Calculated properties

- β-Si3N4 (P63/m), C on Si's site next to a vacancy of N, on the N site with 3 Si neighbours at a mean 1.74 Å, net spin 0 μB at charge -1 and 1 μB at charge -2, in a metastable form at charge -2: DFT-r2SCAN (remark: such values missed their lab check) PL FWHM (0 K, hole capture, initial charge -2) 0.56 eV
- a Ge dangling bond (backed by three Ge) with added H near the interface of SiO2 on Ge(001), 1.0 Å into the Ge from interface 2: DFT-HSE06 (remark: one site in one model) total spin moment in charge state 0 0.00 μ_B
- BHCl₂ adsorbed on the Rh(100) surface: detailed balance with unit sticking on optB88-vdW//rev-vdW-DF2 (remark: the same calculation in rev-vdW-DF2 missed its lab check on binding energies) log10 of the thermal desorption rate constant k_des in s⁻¹ at 200 °C -3.1, log10 of the thermal desorption rate constant k_des in s⁻¹ at 300 °C 0.3, log10 of the thermal desorption rate constant k_des in s⁻¹ at 400 °C 2.6
- Cl_O in amorphous In-Zn oxide (In:Zn = 2:1): HISS (remark: a learned potential made the glass; not checked against measurements; the sites that gave a value needn't be typical) standard deviation over sites of the reaction energy for filling the O vacancy from ½Cl₂ (charge 0 when empty, +1 when filled, Fermi level at the CBM) 0.29 eV